Calculated properties

PBEsol+D3(BJ)+SOC run on 4H-SnS2 (P63mc), sheet, 4 layers (remark: doubtful) finished: CBM depth below vacuum = 5.4 eV; vs measured: SnS2 (P-3m1): electron affinity 4.24 eV
PBE+D3(BJ) run on ZrSe3 (P21/m), neutral Zr vacancy, 32-atom cell finished: DOS near EF (about ±0.4 eV) = 0.327 states/eV per atom